Task: estimate the HSE06 on r2SCAN geometries result for an O atom (bonded to 1 Ga and 2 Zn; 3.17 Å from the defect) at an O vacancy holding one H (charge -1; as H on metal; the missing O was bonded to 4 Zn; nearest metals Zn at 1.6 Å, Zn at 1.8 Å, Zn at 1.8 Å, Zn at 2.5 Å and Zn at 3.4 Å) in amorphous GaZnO_x (Ga/Zn = 1/5) (remark: such values missed their lab check; a learned potential made the glass; metals trap two of the electrons, and in HSE06 such forms are almost never as stable as charge +1).
Answer: ¹⁷O quadrupole coupling C_Q (eQV_zz/h) 5.86 MHz

Task: estimate the HISS result for B on Si's site next to Ga on Si's site in diamond cubic Si (Fd-3m) (net spin 0 μB at charge 0 and 1 μB at charge -1) (remark: the spin is unsure; this method missed its lab check).
Answer: E(0/-) - E_VBM 0.46 eV and E_CBM - E(0/-) 0.96 eV

Q: What does GGA-PBEsol give for the polar Pca2₁ phase of HfO2 with 9.38 cat.% La and 9.38 cat.% V (stress-free cell, one SQS of composition Hf26La3V3O64, uniform +P to -P reversal, polar ↔ spacer layers) (remark: the same calculation in r2SCAN+rVV10 missed its lab check; the polar phase is strongly distorted; real films switch at far lower fields)?
A: The homogeneous-switching coercive field from the path's steepest slope, forward is 8.6 MV/cm and the Ec (intrinsic, max. path slope, backward) is 6.3 MV/cm.

Task: estimate the r²SCAN result for an O atom (bonded to 1 In, 1 Ga and 1 Zn; 2.96 Å from the defect) at an O vacancy (charge +2; the missing O was bonded to 2 Ga and 1 Zn; nearest metals Ga at 1.9 Å, Zn at 2.6 Å, Ga at 2.6 Å, Ga at 3.3 Å and Zn at 3.4 Å) in amorphous 1:3:2 indium-gallium-zinc oxide (remark: such values missed their lab check; a learned potential made the glass).
Answer: ¹⁷O quadrupole coupling C_Q (eQV_zz/h) 4.76 MHz and EFG tensor asymmetry 0.64

Task: estimate the r²SCAN result for a Zn atom (neighbours O at 1.92, 1.94, 1.96 and 2.10 Å; nearest metal Zn at 3.05 Å; 1.87 Å from the defect) at an O vacancy (charge +2; the missing O was bonded to 1 In, 1 Ga and 2 Zn; nearest metals Zn at 1.9 Å, Zn at 2.2 Å, Ga at 2.4 Å, In at 2.6 Å and Zn at 3.1 Å) in amorphous 5:1:6 indium-gallium-zinc oxide (remark: not checked against measurements; a learned potential made the glass; without the cell's charged background, about 0.2 eV higher per unit of positive charge; with the core hole its sign may differ).
Answer: Zn 1s XPS binding energy shift (initial-state approximation) referenced to the mean of all Zn sites in the defect-free film 0.27 eV and initial-state Zn 1s core-level shift (CLS) from the same atom's binding energy in the pristine structure 0.40 eV

Task: estimate the HSE result for a defect pair of a vacant gallium site and gallium-site boron (Va_Ga–B_Ga) in zincblende GaAs (F-43m, cubic) (charge -2, spin 1/2, about Cs symmetry, nucleus: As with 4 Ga at 2.45 to 2.48 Å, 3.97 Å from the atom with the most spin, mean of 2 alike) (remark: the isotropic part lacks core polarization; in a test radical the isotropic part was over 25% off the all-electron value).
Answer: ⁷⁵As A-tensor principal value closest to zero 7.41 MHz, arsenic-75 hyperfine tensor eigenvalue with the middle absolute value 8.43 MHz and ⁷⁵As A-tensor principal value A3 (ordered by increasing magnitude) 58.1 MHz

Task: estimate the r2SCAN+rVV10 result for the reaction Si-Si + CH3OH → Si-OCH3 + H-Si of one molecule with one Si-Si bond in silicon (amorphous, hydrogenated, 10 at.% H, cell formula H12Si108) (at one 2.36 Å bond picked as typical, with the attacked Si bonded to 4 Si, and the leaving Si to 4 Si at angles of 88°, 102° and 111° to the bond, at the transition state) (remark: a learned potential made the glass; the highest of 3 saddles).
Answer: net charge on the attacked Si by Bader partitioning 0.59 e, QTAIM charge of the leaving Si atom 0.13 e, partial charge (Bader) on the molecule's O -1.22 e and net atomic charge of the transferred H from Bader analysis -0.41 e

Task: estimate the PBE0-D3(BJ)//ωB97X-D3(BJ) result for the reactant-side complex (gas-phase ligand exchange, PtF6 + TiCl4 → PtClF5 + TiCl3F) (on the triplet surface) (remark: not checked against measurements; strong spin-orbit coupling is left out).
Answer: H − H(separated reactants) at 298 K -129.9 kJ/mol

Q: What does HSE give for argon at an interstitial site (Ar_i) in bromellite (BeO) (remark: the carriers may be the host's own; a lower state may be missing; the guest may have taken a host atom's site; this method missed its lab check)?
A: The highest stable charge q is 2 e.

Q: What does PBEsol on HSE06 geometries give for gallium-site silver (Ag_Ga) in wurtzite GaN (P63mc, hexagonal) (charge +1, spin 3/2, about C3v symmetry, nucleus: N with 4 Ga at 1.93 to 1.96 Å, 4.93 Å from the atom with the most spin, mean of 6 alike)?
A: The ¹⁴N Fermi contact hyperfine constant is 0.81 MHz, the ¹⁴N anisotropic hyperfine constant b (A∥ = a + 2b) is 0.70 MHz, the CQ(¹⁴N) is 0.17 MHz and the atomic spin population (Voronoi partitioning) is 0.041 electrons.

Q: What does LAK on r2SCAN geometries give for Ge (Fd-3m) substitutionally doped with 1.4×10²¹ cm⁻³ V (3.12 at.%) (periodically repeated neutral dopants, lattice constants fixed at the undoped r2SCAN values, no SOC, L-point conduction band edge) (remark: not checked against measurements)?
A: The conduction valley offset ΔEΓ from the band edge (undoped host) is 0.032 eV, the doping-induced change in the conduction valley offset EΓ − Ec is 0.076 eV, the energy separation of the Δ valley at 0.81 ΓX from the conduction band edge in the undoped material is 0.301 eV and the doped-minus-undoped energy of the conduction valley at fraction 0.81 along Γ–X, each referenced to its own band edge is 0.031 eV.

Task: estimate the r2SCAN with a full core hole result for an O atom (neighbours Ga at 2.04 Å (which has 5 O), In at 2.25 Å (6 O), In at 2.28 Å (6 O), In at 2.32 Å (6 O)) in amorphous InGaO_x (In/Ga = 2/1) (non-defective cell, melt-quench realization 6, spectrum broadened by 1 eV, photon energies calibrated using the experimental ZnO peak) (remark: not checked against measurements; a learned potential made the glass).
Answer: peak absorption cross section at the oxygen K edge (1st peak out of 2) 1.08 Mb and O K-edge absorption cross section at the 2nd of 2 peaks 0.81 Mb